Calculated properties

1. the aqueous equilibrium [Zn(OH)2(H2O)3] ⇌ [Zn(OH)3(H2O)]⁻ + H2O + H⁺: ωB97M-V/SMD//B3LYP-D4 with 12 explicit outer waters plus a DLPNO-CCSD(T) correction found without them (remark: the same calculation in ωB97M-V/SMD missed its lab check; the method's mean absolute error on like measurements is 1.9 log units) pKa at 25 °C 9.5
2. vapor-phase ligand metathesis of SnCl₂ with AlH₃ giving SnHCl and AlH₂Cl: collision theory for hard spheres 5 Å across (remark: not checked against measurements; no saddle was found, and the real rate may be far lower; the pair may be trapped as a complex) log10 of an upper bound on the rate constant in cm³ molecule⁻¹ s⁻¹ (100 °C, high-pressure limit) -9.4, log10 of an upper bound on the rate constant in cm³ molecule⁻¹ s⁻¹ (200 °C, high-pressure limit) -9.3, log10 of an upper bound on the rate constant in cm³ molecule⁻¹ s⁻¹ (300 °C, high-pressure limit) -9.3, log10 of an upper bound on the rate constant in cm³ molecule⁻¹ s⁻¹ (400 °C, high-pressure limit) -9.2
3. hydroxylated m-ZrO₂(1̄11) with 4.5 × 10¹⁴ bridging OH/cm², reaction Ru(tmm)(CO)3 → Ru(tmm)(CO)2* + CO (Ru(tmm)(CO)3 = tricarbonyl(trimethylenemethane)ruthenium) at a full inhibitor layer of 3-hexyne (bound by hexyne + H* → C6H11*; 3.0 per nm²), less one molecule per cell,, 1.33 nm² cell: r2SCAN+rVV10 (remark: an unconfirmed saddle; the reference layer relaxed to a lower form) reacting Ru-O distance at the transition state 2.65 Å, reacting Ru-C distance at the transition state 2.87 Å
4. 3C-SiC:Sb (F-43m, [Sb] = 1.5×10²¹ cm⁻³, 3.12% of C sites), periodic array of neutral dopants, at the undoped r2SCAN lattice, no spin-orbit coupling: TASK on r2SCAN geometries (remark: not checked against measurements) number of free electrons per dopant 1
5. dried amorphous SiO2, with strained, exposed Si and 1.4 free OH per nm², surface Si atom (bonded to 3 O, and to I of the adsorbate; 1.6 Å below the adsorbate-free surface's top heavy atom) beside reacted HfI4 (inserted into a surface Si-O bond), coverage 0.69 per nm²: HSE06 ΔSCF on r2SCAN+rVV10 geometries (remark: its lab check passed, but had no case like this; one small patch, and a learned potential made the glass; the surface is metastable, as it has a lower form; other products may be lower) core-level Si 2p3/2 binding energy (from the vacuum level of the adsorbate-free surface, calibrated to one measured line) 109.26 eV, core-level Si 2p3/2 binding-energy shift (relative to the substrate's own line) 0.41 eV
6. bare W(110), reaction SiMe3(NMe2) → C5H14NSi* + H* (by C-H scission; SiMe3(NMe2) = (dimethylamino)trimethylsilane), 1.13 nm² cell: r2SCAN+rVV10 Bader charge of the reacting W atom at the transition state 0.22 e, Bader charge of the reacting C atom at the transition state -1.01 e, Bader charge of the reacting H atom at the transition state -0.10 e
7. rutile stannic oxide (P4₂/mnm), O self-interstitial, in its lowest form at each charge: HSE06 (remark: the supercell may bias an open shell's anisotropy; not checked against measurements) transition level above the valence band top at a hydrostatic volume change of -1.5% (+1/0) 0.861 eV, transition level above the valence band top at a hydrostatic volume change of +1.5% (+1/0) 0.968 eV, transition level above the valence band top at -2% biaxial strain in the (001) plane (+1/0) 0.780 eV, transition level above the valence band top at +2% biaxial strain in the (001) plane (+1/0) 1.071 eV, transition level above the valence band top at -1% strain under uniaxial stress along [100] in the most favourable orientation (+1/0) 0.905 eV, transition level above the valence band top at +1% strain under uniaxial stress along [100] in the most favourable orientation (+1/0) 0.936 eV
8. the gas-phase dissociative ionization e⁻ + SiMe2(tBu) → SiMe2⁺ + tBu + 2 e⁻: r2SCAN-D4//ωB97X-D3(BJ) (remark: not checked against measurements) thermochemical threshold energy at 0 K 9.78 eV
9. gaseous SiCl2(OH)2⁻, doublet, anion of: dichlorodihydroxysilane: ωB97X-D3(BJ) shortest Si-Cl distance (center to ligand) 2.178 Å, longest Si-Cl distance (center to ligand) 2.501 Å, Si-O distance (center to ligand) 1.671 Å, Cl-Si-Cl angle 168 degrees, smallest Cl-Si-O angle 89 degrees, largest Cl-Si-O angle 97 degrees
10. gas-phase dissociative attachment (e + CuCl(OH) → OH⁻ + CuCl): B2GP-PLYP-D3(BJ)//ωB97X-D3(BJ) (remark: not checked against measurements; the double hybrid and the other functionals disagree) thermochemical threshold energy at 0 K 0.08 eV
11. a-Si₂N₂O surface with 1.7 NH₂ nm⁻², 3.4 OH nm⁻² and 3.4 NH nm⁻², reaction N-H* + PH2(tBu) → N-PH(tBu)* + H2 (PH2(tBu) = (tert-butyl)phosphine), 1.18 nm² cell: rev-vdW-DF2//r2SCAN+rVV10 (remark: not checked against measurements; its edge-sharing tetrahedra may be unusually reactive; one patch of a glass that a learned potential made; the gaseous product is hardly bound there; the slab has a lower form) reaction energy (from the separated reactants to the adsorbed products) 0.05 eV
12. Si0.5Ge0.5(100), with OH on each dimer's Si and H on its Ge, on alternate sides of the row, (dimethylamino)trimethylsilane adsorbed, 1.22 nm² cell: r2SCAN+rVV10 (remark: not checked against measurements; one random arrangement of the alloy) molecular adsorption energy (negative if bound) -0.86 eV